Computed values

Q: What does r2SCAN+SOC give for V2IrRh in Cmmm, no. 65 ((1,1) superlattice)?
A: The volume per atom is 13 Å³/atom.

Q: What does r2SCAN give for Ti3V3MoFe in R3, no. 146 ((1,1) superlattice)?
A: The volume per atom is 14 Å³/atom.